Calculated properties

With harmonic transition-state theory on r2SCAN+rVV10//rev-vdW-DF2, we obtain for N2H4* dissociation to 2 NH2* on the Rh(211) surface covered with 9.4 NH per nm² (lateral cell area: 1.07 nm²) (remark: the same calculation in rev-vdW-DF2 missed its lab check on clean surfaces' barriers; the barrier may be too high, as the path starts above the reactants' lowest state; the layer rearranges into a higher form than its reference, and a lower one may exist; any barrier to entering the layer is left out; the slab's lower magnetic state isn't used) a log10(s_r) at 300 °C, with s_r the reactive sticking coefficient without blocking by the layer of -4.0. Calculations on the reaction CH3OH* → CH2OH* + H* on Mo(110) precovered with 8.0 O per nm² (1.12 nm² cell) with harmonic transition-state theory on optB88-vdW//rev-vdW-DF2 (remark: the same calculation in rev-vdW-DF2 missed its lab check on clean surfaces' barriers; any barrier to entering the layer is left out) yield a log10(s_r) at 300 °C, with s_r the reactive sticking coefficient without blocking by the layer of -6.2. Calculations on (CH3)2NNH2* dissociation to N(CH3)2* + NH2* on Ir(111) with 3.1 acac/nm² preadsorbed (1.61 nm² cell, acac: acetylacetonate) with harmonic transition-state theory on r2SCAN+rVV10//rev-vdW-DF2 (remark: the same calculation in rev-vdW-DF2 missed its lab check on clean surfaces' barriers; the layer has a lower arrangement that the search missed; the layer rearranges into a higher form than its reference, and a lower one may exist; the search may have missed a lower arrangement of the layer; any barrier to entering the layer is left out; may be too fast, as any rise to the separated fragments isn't counted) yield a log10(s_r) at 300 °C, with s_r the reactive sticking coefficient without blocking by the layer of -1.5. With harmonic transition-state theory on RPBE//rev-vdW-DF2, we obtain for dmbd release from adsorbed Ru(dmbd)(CO)3, Ru(dmbd)(CO)3* → Ru(CO)3* + dmbd*, on Ru(0001) at a CO precoverage of 3.8 nm⁻² (1.59 nm² cell, dmbd: 2,3-dimethylbutadiene) (remark: the barrier may be far too high, as the top wasn't joined to the reactant; no saddle, as the path falls straight to the products; may be too fast, as any rise to the separated fragments isn't counted) a log10(s_r) at 300 °C, with s_r the reactive sticking coefficient without blocking by the layer of -12.5.